DFT results

According to DFT (PBEsol), Nb3W4 (R-3m, no. 166) has a near-Fermi-level density of states (DOS, window half-width ≈ 0.2 eV) of 0.524 states/eV per atom.
At the HSE06 hybrid DFT level, an YPd7Si2(100) slab (I4/mmm, no. 139) (6.0 Å thick layer) shows a near-Fermi-level density of states (DOS, window half-width ≈ 0.2 eV) of 0.291 states/eV per atom.
At the v2-sregTM level, a slab model of the (100) surface of Pt8Al (t_film ≈ 8 Å, surface ∥ parent {110}_cubic) shows a near-Fermi-level density of states (DOS, window half-width ≈ 0.2 eV) of 1.172 states/eV per atom.
At the r2SCAN meta-GGA level, the (11-20) surface of NiAgAl3 (R3m) (7.1 Å film) (remark: doubtful) shows a near-Fermi-level density of states (DOS, window half-width ≈ 0.2 eV) of 0.469 states/eV per atom.
At the r2SCAN meta-GGA level, a slab model of the (110) surface of RuB2 (thickness ≈ 7 Å, C substituted for the outermost B) shows a near-Fermi-level density of states (DOS, window half-width ≈ 0.2 eV) of 0.321 states/eV per atom.
According to HSE06 hybrid DFT, a slab model of the (110) surface of MnCoPtGa (thickness ≈ 8 Å, Fe substituted for the outermost Co) has a near-Fermi-level density of states (DOS, window half-width ≈ 0.2 eV) of 0.157 states/eV per atom, a spin polarisation near the Fermi level of 57.71 % and a largest local magnetic moment (spin contribution) of 4.267 Bohr magnetons.
According to HSE06 hybrid DFT, the (10-10) surface of Ca3NiIn3Ge2 (P-62m) (6.3 Å film) has a near-Fermi-level density of states (DOS, window half-width ≈ 0.2 eV) of 0.651 states/eV per atom.
At the HSEsol level, a Ca5Ag4Zn(101) slab (P4/mmm, no. 123) (7.2 Å thick layer) shows a near-Fermi-level density of states (DOS, window half-width ≈ 0.2 eV) of 0.469 states/eV per atom.
At the r2SCAN meta-GGA level, the (11-20) surface of La2RhPtP2 (P-6m2) (8.3 Å film) shows a near-Fermi-level density of states (DOS, window half-width ≈ 0.2 eV) of 0.539 states/eV per atom.
According to HSE12s, the (101) surface of RhPdBi4 (P4/mmm) (7.7 Å film) has a near-Fermi-level density of states (DOS, window half-width ≈ 0.2 eV) of 0.442 states/eV per atom.
According to HSEsol, a Ti2MoC3(001) slab (Pnma, no. 62) (4.6 Å thick layer) (remark: doubtful) has a near-Fermi-level density of states (DOS, window half-width ≈ 0.2 eV) of 0.313 states/eV per atom.
According to HSE06 hybrid DFT, a BaAu2SnSb(100) slab (I-4m2, no. 119) (7.1 Å thick layer) has a near-Fermi-level density of states (DOS, window half-width ≈ 0.2 eV) of 0.400 states/eV per atom.
At the HISS level, a Sc5PS4(001) slab (Immm, no. 71) (9.1 Å thick layer) shows a near-Fermi-level density of states (DOS, window half-width ≈ 0.2 eV) of 0.480 states/eV per atom.
According to DFT (PBEsol), a La6RuSn2(10-10) slab (P-62m, no. 189) (14.5 Å thick layer) has a near-Fermi-level density of states (DOS, window half-width ≈ 0.2 eV) of 1.121 states/eV per atom.
According to DFT-LDA, a FePt3Ni4(010) slab (Immm, no. 71) (3.7 Å thick layer) has a near-Fermi-level density of states (DOS, window half-width ≈ 0.2 eV) of 1.630 states/eV per atom, a spin polarisation near the Fermi level of -57.97 % and a largest local magnetic moment (spin contribution) of 3.234 Bohr magnetons.
According to BEEF-vdW, the (10-10) surface of ErNiAl (P-62m) (6.0 Å film) has a near-Fermi-level density of states (DOS, window half-width ≈ 0.2 eV) of 2.500 states/eV per atom, a spin polarisation near the Fermi level of -75.22 % and a largest local magnetic moment (spin contribution) of 2.545 Bohr magnetons.
According to HSE06 hybrid DFT, an ordered Zr0.5Ti0.5N(001) slab (I41/amd, no. 141) (4.4 Å thick layer) has a near-Fermi-level density of states (DOS, window half-width ≈ 0.2 eV) of 0.440 states/eV per atom.
According to HSE06 hybrid DFT, a (110) film of PtZnIn (about 11 Å thick, with Sn for the outermost In) has a near-Fermi-level density of states (DOS, window half-width ≈ 0.2 eV) of 0.343 states/eV per atom.
At the HSE06 hybrid DFT level, the (110) surface of ZrAuGa (Pnma) (3.4 Å film) shows a near-Fermi-level density of states (DOS, window half-width ≈ 0.2 eV) of 0.472 states/eV per atom.
At the HSE06 hybrid DFT level, the (100) surface of La2Al2Ge (Cmcm) (6.1 Å film) (remark: doubtful: the cells may differ in a second way, such as a distortion that only some of them made, so their differences needn't come from the stated change) shows a near-Fermi-level density of states (DOS, window half-width ≈ 0.2 eV) of 0.458 states/eV per atom.
At the TASK level, ordered In0.5Ga0.5P0.25Sb0.75 (R-3m, no. 166) shows a near-Fermi-level density of states (DOS, window half-width ≈ 0.2 eV) of 0.418 states/eV per atom.
At the r2SCAN meta-GGA level, Co2AlSi2 (P-3m1) shows a near-Fermi-level density of states (DOS, window half-width ≈ 0.2 eV) of 0.284 states/eV per atom.
At the r2SCAN+rVV10+SOC level, a ZrAu2Ga(110) slab (Fm-3m, no. 225) (11.6 Å thick layer) shows a near-Fermi-level density of states (DOS, window half-width ≈ 0.2 eV) of 0.503 states/eV per atom.
According to BEEF-vdW, the (110) surface of Ti3RuPd4 (P4/mmm) (9.0 Å film) has a near-Fermi-level density of states (DOS, window half-width ≈ 0.2 eV) of 0.809 states/eV per atom.
According to r2SCAN+SOC, the (110) surface of Sc5ZrRh4 (P4/mmm) (6.8 Å film) (remark: doubtful) has a near-Fermi-level density of states (DOS, window half-width ≈ 0.2 eV) of 0.765 states/eV per atom.
According to r2SCAN meta-GGA, a WPt5Cu4(110) slab (P4/mmm, no. 123) (7.8 Å thick layer) has a near-Fermi-level density of states (DOS, window half-width ≈ 0.2 eV) of 0.597 states/eV per atom.
At the DFT-LDA level, Cu8Ge (I4/mmm) shows a near-Fermi-level density of states (DOS, window half-width ≈ 0.2 eV) of 0.285 states/eV per atom.
According to HISS, a Ti4FeNi(100) slab (Cmmm, no. 65) (8.4 Å thick layer) has a near-Fermi-level density of states (DOS, window half-width ≈ 0.2 eV) of 0.463 states/eV per atom.
According to OFR2, a 2D slab of NbTe2 (P63/mmc, no. 194) (1-layer slab) has a near-Fermi-level density of states (DOS, window half-width ≈ 0.2 eV) of 0.770 states/eV per atom.
At the r2SCAN meta-GGA level, a NiCuAl2(11-20) slab (R3m, no. 160) (4.1 Å thick layer) shows a near-Fermi-level density of states (DOS, window half-width ≈ 0.2 eV) of 0.680 states/eV per atom.
At the r2SCAN meta-GGA level, a LaNiGeN(100) slab (P4/nmm, no. 129) (5.7 Å thick layer) shows a near-Fermi-level density of states (DOS, window half-width ≈ 0.2 eV) of 0.475 states/eV per atom.
At the HSE06 hybrid DFT level, a (110) film of Sc4Ru3Si (about 9 Å thick (on the ordered crystal's own axes), with Ni for the outermost Ru) shows a near-Fermi-level density of states (DOS, window half-width ≈ 0.2 eV) of 0.473 states/eV per atom.